Simulation summary

Q: What does DFT (r2SCAN) give for the potassium molybdenum oxide K$_3$MoO$_5$ in I4/mmm?
A: The density is 2.72 g/cc and the crystal binding energy relative to isolated atoms is 4.52 eV/atom.